Computed values

trigonal CO$_2$ (P3$_1$21, trigonal), at 5 GPa by PBEsol0 -> calculated E$_g$^dir 9.303 eV
trigonal ordered InP$_{0.25}$As$_{0.5}$Sb$_{0.25}$ (P3m1, trigonal), P3m1 order with 40% unlike pairs by r²SCAN -> mean atomic volume 29 Å³/atom
monoclinic NiPtSi$_2$ (P2$_1$, monoclinic), +3% biaxial strain in the (001) plane by GGA-PBEsol -> mean atomic volume 14 Å³/atom
tetragonal GeBi$_2$Te$_4$ (I$\bar{4}$m2, tetragonal), at 2 GPa by GGA-PBEsol -> unit-cell edge length a 6.058 angstrom, unit-cell edge length c 11.85 angstrom, mass density 7.644 g/cc, average nearest-neighbor distance 2.957 angstrom, mean distance between the bismuth site and the 6 closest atoms 3.056 angstrom; vs experiment: GeBi2Te4 (hexagonal, R-3m) at ambient pressure: density 7.54 g/cm³ (experimental density)
AlBN2 (Cm) by GW (G0W0@PBE) -> calculated electronic band gap 3.6 eV
monoclinic Ga$_2$GeSiO$_7$ (Cm, monoclinic) by optB88-vdW (remark: doubtful: it includes the strain energy of another functional's geometry) -> ΔH$_f$ -2.2 eV per atom
cubic MgGe$_2$TeO$_6$ (Fm$\bar{3}$m, cubic) by r²SCAN -> electron band mass 0.34 m_0
trigonal Sn$_2$ZrSiO$_8$ (P3m1, trigonal) by GGA-PBEsol -> orientationally averaged effective hole mass (harmonic average) 3.411 m_0
tetragonal ZrSnSi$_2$O$_8$ (I$\bar{4}$m2, tetragonal) by SevenNet-l3i5 (machine-learned potential) -> lowest zone-centre optic mode frequency (negative when imaginary) 137.5 cm-1
monoclinic Cu$_5$AgI$_6$ (Pm, monoclinic), +1.5% uniaxial strain along [010] by GFN1-xTB (tight binding) -> orientationally averaged effective hole mass (harmonic average) 0.843 m_0, elastic strain energy 0.955 meV atom⁻¹, tension-positive uniaxial stress 0.671 GPa
YLaGeI$_2$, nanosheet, -0.75% biaxial strain in its plane by PW91+SOC (remark: doubtful: the gap is so narrow that the bands may be inverted) -> orientationally averaged effective hole mass (harmonic average) 0.433 m_0
Ba4TlCdSn2 (R-3m), on the lattice of Ba4HgCdSn2 by GGA-PBE -> electronic DOS in a window of about ±0.2 eV centered on the Fermi energy 0.728 states/eV per atom